First-principles data

Pt₇SbS₈ (space group P1), middle pair by r²SCAN+rVV10 → calculated energy gap between occupied and unoccupied states 0.000 eV
Hf₂Se₃ (space group P2₁/m) by optB88-vdW → calculated energy gap between occupied and unoccupied states 0.000 eV